{"formula": "β-Si₃N₄(0001) with a mixed termination of 6.0 NH₂ nm⁻² and 6.0 NH nm⁻²", "case": "etch step (*N)2(*NH)TiF + H2O(g) → (*N)2TiF(OH)···*NH2 (H2O adding across the Ti-N back bond (to *NH); Ti in place of the reacting Si atom), 1.50 nm² supercell", "xc": "HSE06-D3(BJ)//r²SCAN+rVV10 with a ωB97M-V cluster correction", "remark": "r2SCAN+rVV10 missed its lab check on barriers", "activation barrier relative to the adsorbed reactants [eV]": 0.81, "barrier height relative to the separated reactants [eV]": 0.31, "Ea,rev [eV]": 0.71}
{"formula": "reaction CCCC* → CCC* + C* on Al-terminated θ-CuAl₂(001)", "xc": "harmonic transition-state theory on rev-vdW-DF2", "remark": "this method missed its lab check on barriers; the surface itself rearranges; a much lower path may exist", "log₁₀(k_−1/s⁻¹), reverse step, per site with θ = 1 for each reacting adsorbate, T = 300 °C": 2.8}
{"formula": "reaction Mo((CH3)3CN)2Cl2* + Al(CH3)3* → Mo((CH3)3CN)2Cl* + Al(CH3)3Cl* on Mo(110)", "xc": "harmonic transition-state theory on r²SCAN+rVV10//rev-vdW-DF2", "remark": "the same calculation in rev-vdW-DF2 missed its lab check on barriers; only an estimate, as no saddle converged", "common logarithm of the rate constant of the forward reaction in s⁻¹ per site, at 200 °C and unit coverages": 2.8, "common logarithm of the rate constant of the forward reaction in s⁻¹ per site, at 300 °C and unit coverages": 5.1, "common logarithm of the rate constant of the forward reaction in s⁻¹ per site, at 400 °C and unit coverages": 6.4}
{"formula": "amorphous HfO₂ with 6.7 OH per 100 Å² of surface", "case": "reaction [C4H4N]* + HfCp(NMe2)3 → NMe2* + [C4H4N]Hf(C5H5)(NMe2)2 (HfCp(NMe2)3 = (cyclopentadienyl)tris(dimethylamido)hafnium) at a full inhibitor layer of pyrrole (bound by pyrrole + OH* → C4H4N* + H2O; 3.3 per nm²), less one molecule per cell,, 1.19 nm² surface unit cell", "xc": "r²SCAN+rVV10", "remark": "not checked against measurements; one patch of a glass that a learned potential made", "reaction energy with the products still adsorbed, referenced to the separated reactants [eV]": -1.20, "energy of the separated products relative to the separated reactants [eV]": -0.05}
{"formula": "hydrogen-passivated Si(111) surface with one H per outermost Si atom", "case": "F atom (bonded to Si of the surface; accepting an H bond from F) of reacted XeF2 (split into Xe (with no bond to the surface), F (on Si) and HF (with H from the slab, with no bond to the surface)), coverage = 0.87/nm2", "xc": "HSE06 ΔSCF on r²SCAN+rVV10 geometries", "remark": "not checked against measurements; other products may be lower", "F 1s binding energy minus that of F bonded to Xe in gaseous XeF₂ [eV]": -0.61}
{"formula": "w-aluminum nitride", "case": "oxygen atom occupying a nitrogen lattice site, Δμi = 0 for all elements, relative to the elemental phases", "xc": "r²SCAN with HSE06 band edges", "remark": "not checked against measurements", "E_form (EF at midgap) [eV]": -2.19, "ground-state defect charge for EF − EV = Eg/2 [e]": 1}
{"formula": "amorphous SiO₂ (low density)", "case": "one Ar atom", "xc": "transition-state theory on r²SCAN on r²SCAN+rVV10 geometries", "remark": "not checked against measurements; the glass is a bond-switching model; uncertain by an order of magnitude or more; a real film may be far more permeable; in some cells the top is approximate, as no saddle converged", "decadic logarithm of the gas permeability coefficient in mol/(m s Pa), low-concentration limit, 25 °C, median of 5 model cells": -17.3, "decadic logarithm of the gas permeability coefficient in mol/(m s Pa), low-concentration limit, 200 °C, median of 5 model cells": -16.0, "decadic logarithm of the gas permeability coefficient in mol/(m s Pa), low-concentration limit, 400 °C, median of 5 model cells": -15.3, "decadic logarithm of the gas permeability coefficient in mol/(m s Pa), low-concentration limit, 900 °C, median of 5 model cells": -14.5}
{"formula": "Ru_6 cluster on the clean Ti-terminated TiN(111) surface", "case": "lowest-energy 2D structure, lying flat", "xc": "PBEsol", "remark": "the slab's magnetism may be an artefact", "shortest Ru-Ru distance in the cluster [Å]": 2.61, "nearest-neighbor distance to a surface Ti atom [Å]": 2.39, "qB(cluster) [e]": -4.52, "total Hirshfeld spin moment of the cluster [μB]": 0.0, "cluster–support adhesion energy, E_adh (gas-phase cluster fixed in the adsorbed geometry as reference, positive for binding) [eV]": 26.43}
{"formula": "H₂S adsorbed on hydroxylated β-Ga₂O₃(010) with 5.8 terminal OH and 5.8 bridging OH per nm²", "case": "molecularly adsorbed at 0.73 per nm²", "xc": "r²SCAN+rVV10", "remark": "not checked against measurements", "adsorbate binding energy Eb (more negative = stronger binding) [eV]": -0.62}
{"formula": "alpha-aluminum oxide", "sg": "R3̄c, rhombohedral", "case": "oxygen divacancy (V_O–V_O), charge +1, spin 1/2, about Ci symmetry, nucleus: O with 4 Al at 1.83 to 2.01 Å, 3.57 Å from the atom with the most spin, mean of 2 alike", "xc": "PBEsol on HSE06 geometries", "isotropic hyperfine interaction with the oxygen-17 nucleus [MHz]": -6.77, "anisotropic ¹⁷O hyperfine coupling constant b (A∥ = a + 2b) [MHz]": -1.58, "¹⁷O quadrupolar coupling constant CQ [MHz]": 2.12, "Voronoi spin population of the atom [electrons]": 0.016}
{"formula": "fluorinated monoclinic HfO₂(1̄11) surface at a F coverage of 18.3 nm⁻²", "case": "reaction Hf(HCOO)3* + F* + HCOOH(g) → Hf(HCOO)4* + HF(g) at a top Hf atom (originally bonded to already come out onto the surface, 6.3 Å from its site, and has 6 F), rebuilt surface geometry, in-plane cell area 1.31 nm²", "xc": "rev-vdW-DF2//r²SCAN+rVV10", "remark": "not checked against measurements; the surface has many rebuilt forms, and lower ones may exist; the surface is metastable, as it has a lower form", "energy of reaction for ligand uptake [eV]": -0.21}
{"formula": "a free-standing (011) film of 8 cation layers cut from polar orthorhombic (Pca21) ZrO2", "case": "polar axis c, 1×2 cell, with 3 × (F⁻ added on the positive face and O replaced by F on the negative face) per 76 Å² cell", "xc": "r²SCAN+rVV10", "remark": "not checked against measurements; it may have no barrier to the lower form; only metastable", "mean bond length in cation plane 7 from the P+ surface [Å]": 2.141, "mean bond length in cation plane 8 from the P+ surface [Å]": 2.064}
{"formula": "non-crystalline In–Ga–Zn oxide with [In]:[Ga]:[Zn] = 3:1:1", "case": "O atom (neighbours Zn at 1.99 Å (which has 4 O), In at 2.14 Å (6 O), In at 2.23 Å (6 O), In at 2.35 Å (6 O)), quenched sample no. 2, free of defects", "xc": "r²SCAN ΔSCF", "remark": "not checked against measurements; a learned potential made the glass", "XPS chemical shift ΔEb of the O 1s level relative to its mean in the defect-free film [eV]": -0.45}
{"formula": "WC", "sg": "P-6m2", "case": "Li migration by the vacancy mechanism, on W's site, paired with a vacancy of W", "xc": "PBEsol on r²SCAN geometries", "remark": "not checked against measurements", "impurity–vacancy binding energy (positive if attractive) [eV]": 0.51}
{"formula": "oxygen-deficient ferroelectric o-phase Hf₀.₂₅Zr₀.₇₅O₂ (Pca2_1), uncompensated, O-site vacancy fraction 1.56%", "case": "unstressed, disorder represented by a single Zr₂₄Hf₈O₆₃ quasirandom cell", "xc": "HSE06", "remark": "not checked against measurements", "BH [GPa]": 209, "Hill average of the shear modulus, μH [GPa]": 111}
{"formula": "bare C54-TiSi2(001)", "case": "F atom (bonded to C; F-C 1.35 Å; one of 3 alike) of intact adsorbed hexafluoroacetylacetone (enol), coverage 0.64 per nm²", "xc": "r²SCAN+rVV10", "remark": "the thin slab distorts; the surface is metastable, as it has a lower form", "height z (z = 0 at the top heavy atom of the adsorbate-free surface) [Å]": 3.1}
{"formula": "O* on Ru(0001) with 2.0 pre-adsorbed CH₂CHCHCH₂* per nm²", "case": "1.02 nm² surface supercell", "xc": "rev-vdW-DF2", "shortest O–Ru bond length between adsorbate and surface [Å]": 2.01}
{"formula": "Sc/Ta co-substituted Pca2₁ HfO₂ (Sc on 12.5% of cation sites, Ta on 12.5% of cation sites)", "case": "unstressed, disorder represented by a single Hf₂₄Sc₄Ta₄O₆₄ quasirandom cell", "xc": "LDA", "remark": "not checked against measurements", "unit-cell parameter a [Å]": 5.163, "b lattice parameter [Å]": 4.952, "c [Å]": 4.979}
{"formula": "InP (F-43m) with Te on 1.56% of the P sites (3.1×10²⁰ cm⁻³)", "case": "periodic array of neutral dopants, at the undoped r2SCAN+rVV10 lattice, no spin-orbit coupling", "xc": "r²SCAN", "remark": "not checked against measurements", "Fermi level relative to the conduction band minimum in the rigid-band model of the undoped host with the same number of electrons [eV]": 0.819, "density of states at EF with the host bands unperturbed and EF shifted to give the same electron concentration [per eV per cm³]": 2.4e+21}
{"formula": "amorphous phase of InGaZnO₄ (270 K/ps quench)", "case": "Zn atom (neighbours O at 1.89, 2.01, 2.01 and 2.14 Å; nearest metal Zn at 2.72 Å; 2.88 Å from the defect) at interstitial H (charge +1; as a hydroxyl; nearest metals In at 2.6 Å, In at 2.7 Å, In at 2.8 Å, Ga at 2.8 Å and Zn at 2.9 Å)", "xc": "HSE06 ΔSCF on r²SCAN geometries", "remark": "not checked against measurements; a learned potential made the glass; includes a lasting rearrangement of the glass; without the cell's charged background, about 0.2 eV higher per unit of positive charge", "XPS chemical shift ΔEb of the Zn 2p level relative to its mean in the defect-free film [eV]": 0.34}
{"formula": "the gas-phase dissociative electron attachment e⁻ + GaMe3(PMe3) → GaMe2(PMe3)⁻ + CH3", "xc": "ωB97M-V//ωB97X-D3(BJ)", "remark": "not checked against measurements", "thermochemical reaction threshold ΔE(0 K) [eV]": 2.80}
{"formula": "ruthenium aluminide", "sg": "Pm3̄m, cubic", "case": "Mg_Ru at the unstable stacking fault (USF) of the [001](110) slip system", "xc": "r²SCAN", "remark": "this method probably overstates the magnetism", "net atomic charge of Mg from Bader analysis, site nearest the fault plane [e]": 1.58, "nearest-neighbour distance of Mg at the site closest to the fault plane [Å]": 2.563, "QTAIM charge of Mg at a site remote from the fault [e]": 1.57, "shortest bond length of Mg in the bulk-like region away from the fault [Å]": 2.727}
{"formula": "3C-silicon carbide", "case": "arsenic atom occupying a carbon lattice site, in the q = +1 charge state", "xc": "r²SCAN", "As off-centering distance d_off [Å]": 0.00}
{"formula": "non-crystalline In–Ga–Zn oxide with [In]:[Ga]:[Zn] = 2:1:2", "case": "Ga atom (bonded to 4 O; to 5 O without the defect; 2.54 Å from the defect) at an O vacancy holding one H (charge -1; as H on metal; the missing O was bonded to 2 In, 1 Ga and 1 Zn; nearest metals Zn at 1.9 Å, In at 2.0 Å, In at 2.5 Å, Ga at 2.6 Å and Zn at 3.2 Å)", "xc": "HSE06 on r²SCAN geometries", "remark": "such values missed their lab check; a learned potential made the glass; metals trap two of the electrons, and in HSE06 such forms are almost never as stable as charge +1", "⁷¹Ga quadrupolar coupling constant C_Q [MHz]": -23.5}